Simulation summary

Crystal	Space group	System	Method	True tensile stress (at 1% tensile strain) [GPa]	True tensile stress (at 2.5% tensile strain) [GPa]	True tensile stress (at 5% tensile strain) [GPa]	True tensile stress (at 7.5% tensile strain) [GPa]	True tensile stress (at 10% tensile strain) [GPa]	True tensile stress (at 12.5% tensile strain) [GPa]
germanium	Fd-3m, No. 227	ordered alloy with Si substituting for 1 of 32 Ge atoms, neutral Ge₃₁Si supercell, space group I-43m, uniaxial tension along [111], all other stress components relaxed	RPBE	1.18	2.84	5.23	7.31	9.12	10.3